First-principles data

Zn in place of one Ni atom 1.4 Å below the Al-terminated NiAl(100) surface by rev-vdW-DF2 -> height of Zn relative to the top atomic plane of the clean surface -1.43 Å, Zn displacement from the ideal lattice site 0.07 Å, nearest-neighbor Zn–Al distance 2.57 Å, nearest-neighbor Zn–Ni distance 2.79 Å, AIM atomic charge q_Zn -0.94 e, maximum atomic displacement d$_{max}$ in the host 0.14 Å
Zn in place of one Ta atom 3.7 Å below the N-terminated ε-TaN(10-11) surface by rev-vdW-DF2 -> height of Zn relative to the top atomic plane of the clean surface -3.66 Å, Zn displacement from the ideal lattice site 0.06 Å, nearest-neighbor Zn–N distance 2.18 Å, AIM atomic charge q_Zn 1.06 e, maximum atomic displacement d$_{max}$ in the host 0.13 Å